Calculated properties

r2SCAN+rVV10 run on Cu1 Pd2 Sr6 (C2/m) finished: K_0 = 19 GPa
r2SCAN meta-GGA run on Ga3 Ta2 (C2/m) finished: K_0 = 151 GPa
r2SCAN meta-GGA run on Se5 Y6 Zn1 (C2/m) finished: K_0 = 73 GPa
r2SCAN meta-GGA run on DyRhGe (Pnma) finished: K_0 = 130 GPa
r2SCAN meta-GGA run on Ba1 Sr3 (P4/mmm) finished: K_0 = 11 GPa
r2SCAN meta-GGA run on Ga1 Ir4 Mn3 (Pmmm) finished: K_0 = 234 GPa
r2SCAN meta-GGA run on Hf4MnRu5 (P4/mmm) finished: K_0 = 201 GPa
r2SCAN meta-GGA run on F1 O2 Sb1 (Pnna) finished: K_0 = 62 GPa
r2SCAN+U run on Ba5 Co5 O14 (C2) finished: K_0 = 108 GPa
r2SCAN meta-GGA run on Pd6 Se1 Sn2 (P-62m) finished: K_0 = 140 GPa
r2SCAN meta-GGA run on Au1 In3 Ir2 Y3 (P-62m) finished: K_0 = 109 GPa
r2SCAN meta-GGA run on Ir2 Mg3 Rh1 Y3 (P-62m) finished: K_0 = 96 GPa